formula  case  functional  remark  result
Ta2O5 glass  Al substituting for Ta, site-to-site average  HSE  this method failed its lab check; a learned potential made the glass  acceptor ionization energy (0/-) 2.16 eV; (0/-) level's depth below the conduction band minimum 2.72 eV; (-/2-) level relative to the valence band maximum 1.24 eV; (-/2-) level's depth below the conduction band minimum 3.64 eV; (0/2-) level relative to the valence band maximum 1.70 eV; (0/2-) level's depth below the conduction band minimum 3.18 eV
InGaZnO4 glass  Tl substituting for In, site-to-site average  r²SCAN  the same calculation in HSE06 failed its lab check; a learned potential made the glass  (+/0) level relative to the valence band maximum -0.07 eV; acceptor ionization energy (0/-) 2.00 eV; (-/2-) level relative to the valence band maximum 1.67 eV; (0/2-) level relative to the valence band maximum 1.84 eV
amorphous MgAl2O4  O vacancy, mean over sites  HSE  this method failed its lab check; a learned potential made the glass; often metastable  acceptor ionization energy (0/-) 5.43 eV; (0/-) level's depth below the conduction band minimum -0.26 eV; (-/2-) level relative to the valence band maximum 5.08 eV; (-/2-) level's depth below the conduction band minimum 0.10 eV
amorphous HfAl2O5  C on O's site, mean over sites  r²SCAN  the same calculation in HSE06 failed its lab check; a learned potential made the glass  (2+/+) level relative to the valence band maximum 1.86 eV; (+/0) level relative to the valence band maximum 2.23 eV; acceptor ionization energy (0/-) 2.63 eV; (-/2-) level relative to the valence band maximum 2.92 eV; (2+/0) level relative to the valence band maximum 2.04 eV; (0/2-) level relative to the valence band maximum 2.78 eV
Ga2O3 glass  interstitial H atom, site-to-site average  r²SCAN  the same calculation in HSE06 failed its lab check; a learned potential made the glass  (+/-) level relative to the valence band maximum 2.93 eV
amorphous SiO2  Pb on Si's site, mean over sites  HSE  this method failed its lab check; a learned potential made the glass; HSE06 spreads holes too much in silica  (+/0) level relative to the valence band maximum 0.32 eV; donor ionization energy (+/0) 7.17 eV; acceptor ionization energy (0/-) 4.19 eV; (0/-) level's depth below the conduction band minimum 3.30 eV; (-/2-) level relative to the valence band maximum 4.87 eV; (-/2-) level's depth below the conduction band minimum 2.62 eV
La2Si2O7 glass  Sn substituting for Si, site-to-site average  r²SCAN  the same calculation in HSE06 failed its lab check; a learned potential made the glass  (+/0) level relative to the valence band maximum 0.29 eV; acceptor ionization energy (0/-) 3.06 eV; (-/2-) level relative to the valence band maximum 2.18 eV; (0/2-) level relative to the valence band maximum 2.62 eV
La2O3 glass  Al substituting for La, site-to-site average  HSE  this method failed its lab check; a learned potential made the glass; the carrier often lies away from the defect  (+/0) level relative to the valence band maximum 0.76 eV; donor ionization energy (+/0) 4.00 eV; acceptor ionization energy (0/-) 4.09 eV; (0/-) level's depth below the conduction band minimum 0.67 eV